Simulation summary

Calculations on InRb2CsBr2Cl2 (space group P2/m) with DFT (r2SCAN) (remark: doubtful: the cell and its end members may not have kept one structure) yield an energy of mixing from CsRb2InBr4 and CsRb2InCl4 in the P2/m structure of 14.50 meV/atom.